Calculated properties

crystal; symmetry; system; functional; remark; result
FeCo2; P-3m1; (11-20) surface, 6.2 Å film; revPBE; -; "DOS within ~0.2 eV of E_F 1.081 states/eV per atom; spin polarisation in the vicinity of the Fermi level -68.81 %; largest local magnetic moment (spin contribution) 2.917 μB"
Mo2CoS4; C2/m; (100) surface, 11.0 Å film; PBEsol; -; DOS within ~0.2 eV of E_F 0.581 states/eV per atom
nickel diarsenide (110); Fm3̄m; 8.3 Å film; PBE; -; DOS within ~0.2 eV of E_F 0.496 states/eV per atom
Ni2 Pt1; P2/m; -; PBEsol; -; "DOS within ~0.2 eV of E_F 1.616 states/eV per atom; spin polarisation in the vicinity of the Fermi level -59.33 %; largest local magnetic moment (spin contribution) 0.745 μB"
L10 NiFe; P4/mmm; (101) surface, 4.1 Å film; PBEsol; -; "DOS within ~0.2 eV of E_F 1.140 states/eV per atom; spin polarisation in the vicinity of the Fermi level -71.59 %; largest local magnetic moment (spin contribution) 2.991 μB"
Pt1 Si1 V1; -; slab model of the (110) surface, about 8 Å thick (on the ordered crystal's own axes), with Nb for the outermost Si; vdW-DF-C09; -; "DOS within ~0.2 eV of E_F 1.104 states/eV per atom; spin polarisation in the vicinity of the Fermi level -7.28 %; largest local magnetic moment (spin contribution) 1.690 μB"
SnCu; -; (10-10) film, about 7 Å thick; PBE; doubtful; DOS within ~0.2 eV of E_F 0.610 states/eV per atom
Al1 Mo3; Immm; -; PBE; -; "DOS within ~0.2 eV of E_F 0.769 states/eV per atom; average electron speed at the Fermi level 3.702 10⁵ m/s"
L12 TaCo3; Pm-3m; -; PBEsol; doubtful; DOS within ~0.2 eV of E_F 0.913 states/eV per atom
AlB2-type niobium diboride (101̄1); P6/mmm; 16.6 Å film; r2SCAN; -; DOS within ~0.2 eV of E_F 0.266 states/eV per atom
Ge2 La1 Ni2 (100); I4/mmm; 8.3 Å film; PBE; -; DOS within ~0.2 eV of E_F 0.646 states/eV per atom
half-Heusler MgCuSn (110); -; 4.4 Å film; LDA; doubtful; DOS within ~0.2 eV of E_F 0.526 states/eV per atom
Al4 Mo1 Ru1 (100); Cmmm; 4.5 Å film; PBE; -; DOS within ~0.2 eV of E_F 0.924 states/eV per atom
ordered Ta₀.₅Nb₀.₅C; -; slab model of the (110) surface, about 11 Å thick ({100} on the underlying cubic axes); PW91; -; DOS within ~0.2 eV of E_F 0.343 states/eV per atom
C2 Si1 W1; R3m; -; WC; -; "DOS within ~0.2 eV of E_F 0.389 states/eV per atom; average electron speed at the Fermi level 3.459 10⁵ m/s"
Hf4CN; Cmmm; (100) surface, 7.6 Å film; PBEsol; -; DOS within ~0.2 eV of E_F 0.834 states/eV per atom